Relaxed structures from a DFT study of Sc on Si's site next to a vacancy of C in SiC (P63mc); 4H polytype, on the hexagonal site of C and the quasi-cubic site of Si

They can include metastable forms, forms that only their symmetry keeps from distorting, and reference structures, such as a clean host or a free molecule. Many lattices were held, and may come from another functional. Learned potentials proposed many of the starting structures, and made any amorphous part.

A supercell with the defect (79 C, 1 Sc and 79 Si atoms, charge -2, net moment 1 μB), relaxed in HSE06:
159
Lattice="-6.1558 10.6622 0 7.6948 -2.6655 -10.0772 -12.3116 -5.3311 0" pbc="T T T"
Si -0.015 0.026 -10.076
Si 1.524 2.668 -10.076
Si -4.533 2.687 -10.026
Si -1.623 2.694 -10.018
C -6.159 -5.331 -8.189
C -3.082 -5.332 -8.189
C -7.695 -2.668 -8.189
C -4.617 -2.662 -8.191
C -1.537 -2.666 -8.19
C 1.542 -2.677 -8.196
C 4.616 -2.678 -8.197
C -9.23 -0.002 -8.184
C -6.158 0 -8.189
C -3.074 0.004 -8.187
C 0.004 -0.002 -8.183
C 3.076 -0.005 -8.194
C -10.774 2.662 -8.189
C -7.697 2.663 -8.187
C 1.541 2.662 -8.181
C -6.156 5.325 -8.192
C 0.003 5.324 -8.185
C -4.638 2.641 -8.126
C -1.513 2.641 -8.12
C -3.076 5.292 -8.093
Si -4.62 -6.223 -7.563
Si -6.155 -3.555 -7.56
Si -3.077 -3.553 -7.562
Si 0.007 -3.565 -7.567
Si -7.694 -0.891 -7.559
Si -4.615 -0.88 -7.564
Si -1.538 -0.888 -7.56
Si 1.539 -0.906 -7.565
Si 4.61 -0.905 -7.57
Si -9.235 1.777 -7.559
Si 3.076 1.771 -7.562
Si -7.689 4.442 -7.564
Si 1.535 4.441 -7.557
Si -3.078 7.059 -7.58
Si -0.006 7.097 -7.564
Si -6.163 1.773 -7.542
Si -3.077 1.783 -7.535
Si 0.007 1.767 -7.534
Si -4.601 4.435 -7.545
Si -1.554 4.435 -7.543
C -7.701 -6.224 -5.679
C -9.236 -3.56 -5.668
C -6.155 -3.551 -5.67
C -3.081 -3.55 -5.67
C -10.77 -0.892 -5.657
C -7.696 -0.891 -5.665
C -4.62 -0.873 -5.68
C -1.539 -0.888 -5.663
C 1.538 -0.894 -5.664
C -12.313 1.775 -5.662
C -9.239 1.777 -5.662
C -10.776 4.441 -5.672
C -7.697 4.441 -5.672
C -6.153 7.104 -5.669
C -3.077 7.112 -5.661
C -6.174 1.776 -5.649
C -3.079 1.781 -5.645
C 0.012 1.766 -5.639
C -4.634 4.436 -5.637
C -1.523 4.435 -5.635
Si -6.159 -5.332 -5.05
Si -10.768 -2.669 -5.032
Si -7.697 -2.671 -5.045
Si -1.534 -2.67 -5.046
Si -4.616 -2.648 -5.041
Si -12.309 -0.001 -5.031
Si -9.232 0 -5.036
Si -6.158 0.006 -5.041
Si -3.079 0.007 -5.041
Si 0.003 -0.007 -5.031
Si 3.079 -0.005 -5.042
Si -10.777 2.669 -5.04
Si -7.702 2.672 -5.033
Si -4.626 2.667 -5.031
Si -1.531 2.665 -5.029
Si -9.236 5.334 -5.047
Si -6.16 5.329 -5.033
Si -3.078 5.329 -5.049
Si -4.611 7.991 -5.042
Si -1.543 7.996 -5.043
C -7.705 -2.673 -3.169
C -4.617 -2.613 -3.181
C -6.161 0.018 -3.164
C -3.075 0.017 -3.164
C -10.772 2.671 -3.15
C -12.324 5.322 -3.187
C -9.228 5.328 -3.182
C -7.685 7.989 -3.169
C -9.232 -5.331 -3.15
C -10.773 -2.665 -3.144
C -12.306 0.006 -3.141
C -9.232 0.002 -3.146
C 0 -0.005 -3.141
C -13.846 2.668 -3.149
C -7.703 2.676 -3.145
C -4.621 2.668 -3.141
C -1.536 2.668 -3.14
C -6.162 5.337 -3.142
C -3.077 5.333 -3.147
C -4.614 7.995 -3.149
Si -10.77 -4.445 -2.516
Si -7.678 -4.445 -2.515
Si -12.311 -1.773 -2.515
Si -9.231 -1.779 -2.513
Si -6.183 -1.754 -2.529
Si -3.049 -1.757 -2.528
Si -13.849 0.894 -2.519
Si -10.768 0.898 -2.515
Si -7.693 0.901 -2.513
Si -4.617 0.887 -2.52
Si -1.54 0.891 -2.511
Si -15.385 3.555 -2.52
Si -12.307 3.571 -2.521
Si -9.239 3.578 -2.517
Si -6.16 3.561 -2.516
Si -3.079 3.557 -2.518
Si -10.778 6.239 -2.531
Si -7.713 6.22 -2.51
Si -4.618 6.22 -2.517
Si -6.155 8.877 -2.513
C -6.304 -1.703 -0.696
C -9.081 8.952 -0.696
C -10.769 -4.441 -0.62
C -12.32 -1.766 -0.62
C -9.269 -1.776 -0.619
C -13.847 0.9 -0.621
C -10.771 0.899 -0.62
C -7.706 0.923 -0.619
C -4.616 0.886 -0.627
C -1.53 0.911 -0.617
C -15.374 3.556 -0.624
C -12.295 3.572 -0.625
C -9.249 3.582 -0.622
C -6.158 3.56 -0.62
C -3.081 3.559 -0.621
C -13.839 6.219 -0.62
C -7.702 6.219 -0.616
C -4.614 6.22 -0.618
C -6.116 8.88 -0.618
Sc -10.774 7.646 -0.259
Si -10.787 -2.664 -0.002
Si -7.706 -2.653 -0.016
Si -12.309 0.008 -0.003
Si -9.232 0.004 -0.005
Si -6.165 -0.017 -0.018
Si -3.071 -0.024 -0.019
Si 0.001 -0.004 -0.006
Si -16.91 2.666 0
Si -13.836 2.685 -0.003
Si -10.769 2.68 -0.003
Si -4.623 2.658 -0.007
Si -1.541 2.671 -0.003
Si -15.373 5.333 -0.002
Si -3.078 5.334 -0.003
Si -7.683 8.007 -0.014
